{"compound": "2H-WS2 (P63/mmc) with Si on 2.08% of the S sites (7.7×10²⁰ cm⁻³)", "system": "bulk layered crystal, periodic array of neutral dopants, at the undoped r2SCAN+rVV10 lattice, no spin-orbit coupling", "method": "TASK on r2SCAN+rVV10 geometries", "remark": "not checked against measurements", "energy of the electron valley a fraction 0.25 from K toward H, referenced to the CBM, undoped host [eV]": 0.022, "doping-induced change in the energy of the conduction valley at 0.25 of the way along K→H relative to the CBM [eV]": 0.036}